{"formula": "amorphous InGaZnO4 of low density (5.53 g/cm³)", "case": "O atom (bonded to 2 In and 1 Zn; 3.81 Å from the defect) at an O vacancy (charge 0; the missing O was bonded to 3 In and 1 Ga; nearest metals In at 2.2 Å, Ga at 2.2 Å, In at 2.4 Å, In at 2.8 Å and In at 3.0 Å)", "xc": "DFT-r2SCAN", "remark": "such values missed their lab check; a learned potential made the glass", "¹⁷O NMR quadrupolar coupling parameter C_Q [MHz]": 4.36, "asymmetry parameter η of the electric field gradient tensor": 0.71}